Relaxed structures from a DFT study of interstitial H near the interface of Al2O3 on In-terminated InP(001)

They can include metastable forms and reference structures, such as a clean host or a free molecule. Learned potentials proposed many of the starting structures, and made any amorphous part.

A periodic cell (Al58H3In56O98P48, charge +1), relaxed in r2SCAN:
263
Lattice="11.8136 0 0 0 11.8136 0 0.3338 0.4991 31.6408" pbc="T T T"
In 6.435 5.681 0.011
In 0.542 0.155 0.075
O 7.865 10.776 0.116
In 8.985 3.045 0.157
In 2.773 3.317 0.233
In 11.565 6.207 0.193
In 6.05 0.018 0.488
In 2.93 9.079 1.006
In 9.034 9.247 0.991
P 4.523 4.759 1.562
P 7.419 1.767 1.708
P 10.273 4.632 1.712
P 7.331 7.516 1.729
P 1.556 1.733 1.828
P 1.355 7.404 1.853
P 10.7 10.825 1.896
P 4.532 10.623 2.068
In 8.971 0.319 3.237
In 11.825 3.201 3.209
In 5.906 3.275 3.159
In 3.07 6.08 3.243
In 8.839 6.109 3.252
In 0.067 9.11 3.35
In 2.974 0.343 3.409
In 5.994 8.984 3.376
P 1.55 4.626 4.695
P 7.386 4.652 4.738
P 10.36 7.585 4.716
P 7.509 10.573 4.689
P 4.548 1.787 4.752
P 10.377 1.784 4.767
P 4.434 7.589 4.789
P 1.562 10.568 4.811
In 6.008 0.232 6.185
In 11.848 0.255 6.219
In 3.011 3.195 6.234
In 8.887 3.219 6.243
In 0.077 6.131 6.179
In 5.949 6.129 6.246
In 8.932 9.093 6.217
In 3.019 9.105 6.291
P 1.533 1.713 7.691
P 7.442 1.708 7.703
P 4.474 4.664 7.713
P 10.401 4.685 7.681
P 1.518 7.609 7.697
P 7.435 7.632 7.684
P 4.522 10.598 7.695
P 10.391 10.574 7.69
In 3.014 0.241 9.172
In 8.923 0.232 9.18
In 5.961 3.189 9.178
In 11.865 3.191 9.166
In 3.001 6.142 9.178
In 8.928 6.165 9.16
In 5.969 9.102 9.181
In 11.857 9.094 9.171
P 4.479 1.724 10.647
P 10.406 1.705 10.648
P 1.508 4.688 10.642
P 7.45 4.686 10.626
P 4.497 7.601 10.641
P 1.512 10.583 10.633
P 10.399 7.616 10.658
P 7.448 10.57 10.652
In 5.989 0.266 12.11
In 2.988 3.212 12.096
In 8.937 3.218 12.094
In 5.991 6.147 12.143
In 2.969 9.062 12.065
In 8.912 9.081 12.127
In 11.861 0.225 12.16
In 11.861 6.141 12.162
P 4.468 10.542 13.47
P 1.502 1.78 13.589
P 7.466 1.77 13.567
P 10.398 4.644 13.636
P 4.485 4.657 13.58
P 1.519 7.641 13.626
P 7.497 7.585 13.644
P 10.351 10.554 13.622
In 3.034 0.244 14.9
In 3.004 6.118 15.046
In 5.989 9.169 14.964
In 8.916 0.299 15.069
In 5.942 3.177 15.07
In 11.767 9.028 15.122
In 11.839 3.188 15.177
In 8.95 6.072 15.174
P 4.635 1.468 16.443
P 4.611 7.583 16.437
P 1.417 10.736 16.363
P 7.279 10.765 16.464
P 7.427 4.568 16.639
P 1.564 4.697 16.587
P 10.403 1.645 16.663
P 10.489 7.446 16.741
In 2.971 9.114 17.445
In 8.813 9.116 17.539
In 3.035 2.926 17.644
In 6.319 6.428 17.955
In 0.327 0.416 18.172
In 8.834 2.984 18.17
In 6.029 0.343 18.448
In 0.466 6.157 18.448
O 1.484 7.945 18.354
O 7.289 8.103 18.599
O 1.495 2.018 18.776
O 7.758 1.396 19.143
O 4.419 3.302 19.149
H 9.592 4.053 19.301
O 2.647 10.146 19.303
O 8.593 10.238 19.36
O 3.334 5.972 19.66
Al 1.285 8.994 19.735
O 4.292 0.668 19.756
O 5.6 10.233 19.805
O 0.666 4.585 19.902
Al 7.109 9.29 19.912
Al 4.562 4.811 19.984
O 6.038 5.813 19.96
O 11.387 9.331 19.982
O 11.515 11.774 20.1
Al 1.085 2.907 20.228
Al 10.07 10.649 20.316
Al 3.946 10.831 20.316
O 11.694 6.937 20.627
Al 4.34 2.219 20.732
Al 7.923 1.41 20.95
O 11.374 2.456 21.005
O 6.21 2.165 21.125
Al 3.037 6.792 21.132
O 2.225 8.316 21.092
O 2.557 2.916 21.221
O 9.491 0.447 21.333
Al 0.4 5.483 21.386
O 7.116 8.229 21.383
Al 6.155 6.707 21.525
Al 10.927 8.33 21.49
O 4.712 4.008 21.578
O 9.535 9.547 21.611
O 8.488 3.053 21.7
Al 11.339 0.782 21.782
O 3.145 10.633 21.988
Al 10.217 3.246 22.127
Al 6.647 3.671 22.112
O 2.065 5.634 22.135
O 4.491 6.892 22.131
O 7.26 11.948 22.142
O 4.227 1.168 22.343
O 10.88 4.877 22.397
O 1.198 0.89 22.546
O 6.873 5.436 22.55
Al 3.023 4.056 22.578
O 9.818 7.381 22.632
Al 2.119 9.241 22.617
Al 8.428 8.567 22.669
O 0.298 9.049 22.676
Al 5.904 1.067 22.799
Al 8.907 11.518 23.002
Al 2.813 12.12 22.989
O 10.8 11.47 23.222
O 10.927 2.307 23.458
O 6.433 2.681 23.571
Al 10.193 6.007 23.634
O 1.568 3.706 23.762
O 2.843 8.089 23.784
Al 0.98 2.024 23.949
O 4.103 4.725 23.867
O 8.499 9.985 23.858
Al 3.776 6.543 23.952
O 7.57 7.707 24.026
Al 11.725 10.215 23.974
O 8.76 1.116 24.155
Al 7.169 6.017 24.242
O 1.738 10.319 24.242
O 2.738 1.203 24.545
O 8.879 5.196 24.456
O 6.088 0.433 24.59
O 11.656 6.349 24.605
Al 7.258 1.746 24.791
O 5.275 6.843 24.835
Al 1.127 5.09 24.852
Al 10.232 1.634 25.085
Al 2.355 8.959 25.246
Al 8.145 8.957 25.274
O 12.014 1.415 25.415
Al 4.997 4.505 25.366
O 6.729 4.76 25.422
O 2.563 5.939 25.375
O 10.944 9.558 25.416
O 6.333 9.567 25.607
O 9.393 7.592 25.78
Al 8.453 4.13 25.902
Al 11.318 7.754 25.869
O 10.141 3.306 25.991
Al 5.364 8.159 26.015
Al 3.648 1.37 26.053
O 4.573 2.933 26.126
Al 6.044 11.249 26.058
O 7.749 2.496 26.253
O 0.987 4.279 26.445
O 1.2 8.307 26.386
O 3.692 8.733 26.363
O 9.68 0.46 26.488
O 4.532 11.802 26.757
O 8.552 9.728 26.906
Al 10.233 10.526 26.875
Al 0.721 0.95 26.989
O 4.478 5.304 26.986
Al 2.594 5.072 27.109
Al 11.376 3.56 27.232
Al 9.291 6.637 27.25
O 11.055 6.558 27.232
O 6.536 7.446 27.222
O 12.017 11.153 27.248
O 2.356 1.419 27.308
O 6.903 12.068 27.437
O 8.606 5.045 27.458
Al 8.384 1.289 27.572
Al 2.565 8.069 27.739
Al 4.781 3.631 27.881
O 11.512 1.971 28.042
O 1.915 6.403 28.09
Al 7.565 8.816 28.136
Al 5.526 6.306 28.247
O 3.037 3.783 28.346
Al 12.09 6.088 28.539
O 4.128 7.505 28.538
O 10.762 9.44 28.476
Al 5.341 12.167 28.537
O 4.855 2.07 28.627
O 6.126 4.617 28.648
O 6.049 9.655 28.627
O 8.822 7.517 28.671
O 8.531 2.65 28.769
O 11.642 4.405 28.815
Al 0.388 10.365 28.789
Al 3.035 1.921 28.932
Al 7.853 4.232 28.917
O 1.975 9.508 28.857
O 9.213 12.097 29.039
O 3.654 11.939 29.341
Al 10.658 1.217 29.424
Al 5.121 8.527 29.565
Al 10.142 8.262 29.652
O 11.526 7.06 29.824
O 8.328 9.567 29.785
O 6.141 7.112 29.921
O 11.793 11.713 29.91
Al 2.999 10.493 29.974
Al 7.998 11.332 30.015
O 6.396 12.062 30.048
O 1.727 2.161 30.15
Al 0.551 3.492 30.181
H 7.816 9.094 30.458
O 8.111 4.825 30.613
O 10.899 2.481 30.727
O 4.148 9.359 30.715
H 4.277 3.048 30.834
O 1.268 4.753 31.191
O 10.306 8.411 31.398
O 2.097 10.824 31.436

A periodic cell (Al58H3In56O98P48, charge +1), relaxed in r2SCAN:
263
Lattice="11.8136 0 0 0 11.8136 0 0.3338 0.4991 31.6408" pbc="T T T"
In 0.536 0.121 0.07
In 8.98 3.044 0.11
O 7.884 10.907 0.114
In 0.082 5.896 0.249
In 2.898 3.169 0.27
In 6.016 0.076 0.464
In 2.983 9.073 0.981
In 8.942 9.32 1
P 4.566 4.776 1.501
P 7.43 1.788 1.698
P 10.289 4.597 1.705
P 1.551 1.691 1.841
P 7.355 7.514 1.788
P 1.41 7.396 1.851
P 10.704 10.798 1.884
P 4.56 10.62 2.067
In 5.927 3.302 3.134
In 8.976 0.322 3.217
In 11.831 3.17 3.227
In 3.114 6.044 3.227
In 8.881 6.109 3.263
In 0.067 9.094 3.341
In 2.992 0.319 3.416
In 5.999 8.983 3.404
P 4.571 1.792 4.728
P 1.57 4.612 4.684
P 7.416 4.645 4.734
P 10.391 7.573 4.728
P 7.528 10.575 4.689
P 10.384 1.756 4.774
P 4.443 7.566 4.793
P 1.576 10.54 4.804
In 6.02 0.236 6.176
In 11.866 0.231 6.218
In 3.032 3.182 6.225
In 8.899 3.204 6.245
In 0.108 6.112 6.183
In 5.976 6.118 6.244
In 8.949 9.089 6.216
In 3.03 9.083 6.293
P 1.55 1.701 7.681
P 7.454 1.698 7.705
P 4.492 4.654 7.706
P 10.417 4.672 7.676
P 1.533 7.596 7.705
P 7.453 7.627 7.68
P 4.535 10.59 7.681
P 10.406 10.562 7.693
In 3.029 0.231 9.165
In 8.937 0.224 9.18
In 5.973 3.182 9.179
In 11.881 3.179 9.162
In 3.022 6.129 9.178
In 8.945 6.156 9.155
In 5.982 9.099 9.175
In 11.87 9.083 9.175
P 4.49 1.716 10.643
P 10.419 1.699 10.645
P 1.521 4.678 10.637
P 7.463 4.681 10.621
P 4.513 7.596 10.637
P 1.526 10.577 10.629
P 7.459 10.563 10.649
P 10.411 7.607 10.658
In 6 0.261 12.108
In 3 3.205 12.095
In 8.948 3.213 12.091
In 6.004 6.142 12.14
In 2.982 9.056 12.062
In 8.923 9.075 12.125
In 11.874 0.22 12.158
In 11.875 6.133 12.16
P 4.477 10.538 13.466
P 1.511 1.777 13.586
P 7.474 1.769 13.563
P 10.407 4.641 13.633
P 4.495 4.654 13.576
P 1.529 7.637 13.622
P 7.507 7.581 13.641
P 10.361 10.55 13.616
In 3.045 0.242 14.897
In 3.013 6.115 15.043
In 5.998 9.166 14.961
In 8.924 0.296 15.063
In 5.951 3.176 15.069
In 11.776 9.025 15.119
In 11.847 3.186 15.175
In 8.962 6.072 15.172
P 4.637 1.472 16.442
P 4.617 7.582 16.433
P 1.424 10.738 16.357
P 7.282 10.769 16.456
P 7.435 4.571 16.634
P 1.568 4.699 16.583
P 10.407 1.644 16.657
P 10.496 7.448 16.738
In 2.98 9.117 17.441
In 8.817 9.119 17.53
In 3.032 2.925 17.645
In 6.325 6.428 17.953
In 0.332 0.417 18.168
In 8.84 2.985 18.165
O 1.487 7.954 18.344
In 6.028 0.348 18.447
In 0.48 6.161 18.45
O 7.29 8.11 18.588
O 1.49 2.024 18.78
O 7.753 1.406 19.138
O 4.408 3.315 19.149
H 9.599 4.053 19.294
O 2.647 10.158 19.294
O 8.586 10.251 19.344
O 3.316 5.983 19.662
Al 1.284 9.006 19.723
O 4.287 0.681 19.751
O 5.597 10.245 19.794
O 0.656 4.59 19.904
Al 7.106 9.299 19.9
Al 4.546 4.824 19.985
O 6.022 5.827 19.957
O 11.386 9.342 19.964
O 11.504 11.787 20.092
Al 1.075 2.913 20.231
Al 10.062 10.657 20.304
Al 3.941 10.845 20.311
O 11.687 6.943 20.613
Al 4.334 2.233 20.732
Al 7.914 1.426 20.946
O 11.36 2.47 21.007
O 6.203 2.182 21.118
Al 3.025 6.805 21.135
O 2.217 8.33 21.085
O 2.544 2.927 21.227
O 9.479 0.454 21.326
Al 0.388 5.493 21.386
O 7.109 8.236 21.369
Al 6.143 6.72 21.523
Al 10.922 8.335 21.474
O 4.697 4.021 21.578
O 9.529 9.54 21.583
O 8.48 3.067 21.696
Al 11.322 0.792 21.773
O 3.131 10.649 21.98
Al 10.206 3.266 22.13
Al 6.637 3.681 22.111
O 2.05 5.648 22.134
O 4.48 6.911 22.131
O 7.251 11.963 22.133
O 4.222 1.178 22.335
O 10.875 4.896 22.409
O 1.179 0.905 22.538
O 6.858 5.446 22.544
Al 3.009 4.073 22.582
O 9.823 7.39 22.633
Al 2.105 9.256 22.61
Al 8.426 8.57 22.651
O 0.285 9.061 22.66
Al 5.896 1.077 22.8
Al 8.891 11.538 23
Al 2.799 12.141 22.974
O 10.785 11.482 23.213
O 10.909 2.328 23.462
O 6.426 2.691 23.569
Al 10.182 6.024 23.653
O 1.551 3.726 23.773
O 2.814 8.094 23.778
O 8.493 9.991 23.832
Al 0.964 2.041 23.944
O 4.087 4.748 23.866
Al 3.761 6.562 23.957
O 7.56 7.709 24.002
Al 11.705 10.222 23.96
O 8.745 1.128 24.16
Al 7.153 6.025 24.235
O 1.715 10.328 24.234
O 2.717 1.228 24.525
O 8.861 5.199 24.451
O 6.08 0.44 24.578
O 11.627 6.348 24.662
Al 7.24 1.755 24.798
Al 1.114 5.099 24.876
O 5.253 6.856 24.852
Al 10.214 1.659 25.088
Al 2.325 8.969 25.238
Al 8.114 8.969 25.247
O 11.997 1.446 25.415
Al 4.972 4.544 25.375
O 6.71 4.78 25.426
O 2.551 5.946 25.396
O 10.927 9.571 25.404
O 6.311 9.569 25.54
O 9.382 7.597 25.757
Al 8.433 4.148 25.904
Al 11.291 7.777 25.901
Al 3.638 1.39 26.029
O 10.125 3.328 26.008
Al 5.338 8.189 26.029
Al 6.024 11.239 26.043
O 4.55 2.959 26.113
O 7.735 2.516 26.255
O 1.177 8.311 26.386
O 3.659 8.744 26.35
O 9.672 0.488 26.492
O 0.964 4.3 26.475
O 4.506 11.81 26.707
Al 10.204 10.54 26.847
O 8.518 9.755 26.866
Al 0.709 0.97 26.979
O 4.457 5.309 27.005
Al 2.579 5.077 27.137
Al 9.216 6.686 27.241
O 6.515 7.471 27.225
O 11.998 11.176 27.228
O 2.343 1.435 27.282
Al 11.356 3.572 27.252
O 11 6.659 27.353
O 6.891 12.078 27.409
O 8.585 5.075 27.457
Al 8.363 1.303 27.575
Al 2.548 8.072 27.726
Al 4.77 3.619 27.882
O 11.52 1.986 28.065
O 1.884 6.411 28.111
Al 7.482 8.914 28.13
Al 5.502 6.319 28.252
O 3.028 3.779 28.375
O 10.781 9.41 28.398
O 5.819 9.749 28.374
O 4.096 7.509 28.528
Al 5.313 12.092 28.498
O 4.84 2.033 28.583
Al 12.075 6.101 28.597
O 8.78 7.602 28.64
O 6.105 4.621 28.658
O 8.52 2.674 28.773
O 11.638 4.414 28.848
Al 0.376 10.368 28.753
Al 3.042 1.876 28.907
Al 7.835 4.254 28.913
O 1.947 9.497 28.851
O 9.187 12.113 29.04
O 3.615 11.915 29.301
Al 10.648 1.196 29.424
Al 10.235 8.155 29.513
Al 5.112 8.592 29.485
O 7.869 9.653 29.742
O 6.114 7.161 29.87
O 11.784 11.692 29.897
O 11.57 7.031 29.983
Al 2.976 10.48 29.96
Al 7.941 11.375 30.019
O 6.339 12.097 30.038
Al 0.589 3.427 30.143
O 1.76 2.107 30.152
H 8.553 9.187 30.334
O 8.131 4.872 30.592
O 10.922 2.461 30.724
O 4.162 9.379 30.686
H 4.39 2.784 30.944
O 9.774 8.684 31.056
O 1.397 4.648 31.157
O 2.098 10.799 31.44
In 6.838 6.309 31.596

A periodic cell (Al58H3In56O98P48, charge -1), relaxed in r2SCAN:
263
Lattice="11.8136 0 0 0 11.8136 0 0.3338 0.4991 31.6408" pbc="T T T"
H 4.281 1.545 0.017
In 8.927 2.537 0.02
In 11.462 6.069 0.236
In 0.253 11.681 0.229
In 5.596 0.282 0.294
In 2.627 3.035 0.336
H 7.272 10.437 0.579
In 8.52 9.088 0.651
In 2.864 8.957 0.963
P 4.443 4.5 1.441
P 10.123 4.384 1.628
P 7.289 1.563 1.745
P 7.175 7.229 1.751
P 1.289 7.287 1.836
P 10.373 10.477 1.79
P 1.366 1.477 1.877
P 4.487 10.502 1.996
In 5.82 3.076 3.133
In 2.979 5.884 3.134
In 8.837 0.116 3.179
In 11.664 3.062 3.171
In 8.781 5.888 3.183
In 5.881 8.829 3.295
In 11.708 8.932 3.268
In 2.892 0.109 3.377
P 1.452 4.466 4.648
P 4.417 1.622 4.737
P 10.251 1.595 4.735
P 7.279 4.496 4.72
P 4.327 7.411 4.724
P 10.248 7.402 4.697
P 7.393 10.389 4.679
P 1.404 10.39 4.769
In 11.809 5.984 6.13
In 5.907 11.897 6.141
In 11.751 0.118 6.18
In 2.912 3.059 6.197
In 8.784 3.058 6.196
In 5.862 6 6.197
In 2.903 8.938 6.209
In 8.843 8.939 6.181
P 10.308 4.542 7.648
P 4.407 10.446 7.65
P 1.435 1.587 7.674
P 7.34 1.566 7.687
P 4.383 4.542 7.688
P 1.425 7.471 7.678
P 7.341 7.5 7.672
P 10.297 10.441 7.673
In 5.887 3.084 9.144
In 11.787 3.086 9.139
In 8.862 6.049 9.122
In 5.887 8.999 9.144
In 11.788 8.986 9.14
In 2.942 11.942 9.129
In 2.932 6.036 9.15
In 8.848 11.935 9.152
P 4.404 1.625 10.627
P 10.328 1.609 10.637
P 1.432 4.595 10.629
P 7.379 4.589 10.61
P 4.423 7.509 10.63
P 10.327 7.517 10.641
P 1.442 10.488 10.617
P 7.366 10.473 10.638
In 5.935 0.2 12.094
In 2.937 3.141 12.073
In 8.886 3.149 12.079
In 5.941 6.077 12.12
In 11.81 6.073 12.148
In 2.921 8.998 12.052
In 8.859 9.008 12.101
In 11.811 11.969 12.139
P 4.415 10.488 13.472
P 1.45 1.724 13.577
P 7.413 1.715 13.563
P 4.431 4.599 13.569
P 10.345 4.587 13.635
P 7.443 7.529 13.634
P 1.467 7.589 13.62
P 10.297 10.493 13.608
In 2.999 12.03 14.9
In 2.975 6.089 15.038
In 5.965 9.14 14.961
In 8.891 0.265 15.06
In 5.908 3.147 15.065
In 11.737 9.004 15.118
In 11.816 3.155 15.174
In 8.91 6.04 15.167
P 4.599 1.45 16.449
P 4.58 7.568 16.439
P 1.372 10.729 16.369
P 7.253 10.749 16.464
P 7.377 4.566 16.643
P 1.528 4.69 16.585
P 10.38 1.616 16.662
P 10.445 7.434 16.738
In 2.952 9.121 17.443
In 8.811 9.138 17.569
In 3.034 2.949 17.652
In 6.313 6.463 17.972
In 8.825 2.998 18.15
In 0.328 0.436 18.207
O 1.451 7.976 18.349
In 0.427 6.192 18.438
In 6.025 0.363 18.462
O 7.275 8.144 18.626
O 1.482 2.062 18.779
O 7.75 1.43 19.142
O 4.42 3.361 19.141
H 9.626 4.093 19.226
O 2.636 10.181 19.285
O 8.593 10.288 19.367
O 3.36 6.049 19.647
O 4.28 0.722 19.748
Al 1.257 9.028 19.733
O 5.595 10.288 19.798
O 0.664 4.655 19.9
Al 7.11 9.345 19.938
Al 4.567 4.87 19.985
O 6.06 5.856 19.975
O 11.36 9.395 19.965
O 11.533 11.832 20.14
Al 1.084 2.972 20.226
Al 10.064 10.732 20.343
Al 3.929 10.883 20.307
O 11.685 7.014 20.623
Al 4.34 2.274 20.739
Al 7.922 1.478 20.956
O 11.363 2.531 20.972
O 6.211 2.237 21.117
Al 3.049 6.859 21.128
O 2.213 8.371 21.082
O 2.561 2.989 21.209
O 9.494 0.522 21.333
Al 0.4 5.563 21.387
O 7.125 8.302 21.409
Al 6.169 6.774 21.542
Al 10.917 8.408 21.503
O 4.711 4.071 21.573
O 9.53 9.634 21.634
O 8.488 3.14 21.669
Al 11.347 0.879 21.825
O 3.144 10.682 21.965
Al 10.219 3.333 22.106
Al 6.647 3.754 22.112
O 2.069 5.698 22.106
O 4.5 6.958 22.115
O 7.254 12.006 22.122
O 4.229 1.206 22.334
O 10.882 4.961 22.399
O 1.228 0.971 22.548
Al 3.029 4.138 22.575
O 6.878 5.514 22.57
O 9.83 7.466 22.642
Al 2.107 9.302 22.611
Al 8.439 8.663 22.726
O 0.291 9.147 22.667
Al 5.906 1.128 22.802
Al 8.911 11.611 23.028
Al 2.818 12.147 23.003
O 10.81 11.56 23.242
O 10.985 2.374 23.398
O 6.394 2.763 23.56
Al 10.21 6.103 23.662
O 1.595 3.796 23.758
O 2.844 8.149 23.758
O 4.123 4.789 23.863
O 8.513 10.088 23.907
O 8.763 1.311 24.037
Al 1.052 2.106 23.96
Al 3.801 6.618 23.984
Al 11.718 10.29 24.012
O 7.616 7.802 24.063
O 1.765 10.397 24.216
Al 7.148 6.131 24.282
O 2.774 1.254 24.548
O 8.888 5.301 24.459
O 6.131 0.507 24.569
O 11.665 6.434 24.634
Al 7.274 1.858 24.771
O 5.329 6.94 24.79
Al 1.144 5.185 24.869
Al 10.281 1.755 25.005
Al 2.386 9.026 25.231
Al 5.041 4.488 25.331
O 12.07 1.556 25.423
O 6.757 4.805 25.405
O 2.592 6.031 25.358
Al 8.187 9.049 25.37
O 10.962 9.643 25.451
O 6.387 9.63 25.643
O 9.395 7.69 25.848
Al 8.511 4.24 25.903
Al 11.312 7.883 25.942
O 10.201 3.421 25.959
Al 6.083 11.31 26.031
Al 3.677 1.376 26.066
O 4.643 2.914 26.098
Al 5.447 8.195 26.065
O 9.715 0.564 26.243
O 7.804 2.596 26.224
O 3.748 8.801 26.307
O 1.042 4.349 26.438
O 1.243 8.388 26.383
O 4.577 11.827 26.758
O 4.524 5.313 26.924
Al 0.72 1.065 27.02
O 8.614 9.851 26.992
Al 10.204 10.763 27.046
Al 2.646 5.135 27.107
O 6.615 7.373 27.151
O 2.4 1.422 27.345
Al 11.418 3.652 27.252
O 11.043 6.68 27.293
Al 9.245 6.779 27.346
O 12.018 11.264 27.251
Al 8.501 1.318 27.428
O 6.957 12.161 27.357
O 8.675 5.113 27.498
Al 2.648 8.147 27.709
Al 4.85 3.649 27.829
O 11.543 2.073 28.082
O 1.976 6.486 28.069
Al 5.622 6.309 28.183
O 3.123 3.815 28.29
O 4.231 7.571 28.442
Al 7.848 9.164 28.48
O 10.9 9.459 28.541
O 4.95 2.112 28.649
O 6.212 4.589 28.56
Al 0.328 6.226 28.554
O 9.433 11.963 28.575
Al 5.499 12.207 28.556
O 8.689 2.606 28.704
O 6.184 9.659 28.734
O 11.771 4.523 28.804
O 8.862 7.672 28.801
O 2.08 9.608 28.792
Al 0.481 10.447 28.769
Al 3.154 1.935 28.924
Al 7.925 4.17 28.883
O 3.823 11.956 29.397
Al 10.576 1.287 29.534
Al 5.223 8.49 29.58
Al 10.224 8.371 29.779
O 6.106 6.977 29.919
O 11.638 7.165 29.886
O 11.901 11.82 29.872
O 8.619 9.871 30.012
Al 3.082 10.516 29.981
Al 8.358 11.636 30.023
O 6.644 12.134 30.014
Al 0.696 3.59 30.152
O 2.083 2.417 30.256
O 8.102 4.589 30.621
O 11.156 2.611 30.706
O 4.171 9.306 30.696
O 9.356 0.947 30.935
O 1.33 4.803 31.267
O 2.093 10.784 31.412
O 10.239 8.238 31.538
In 6.78 5.978 31.587
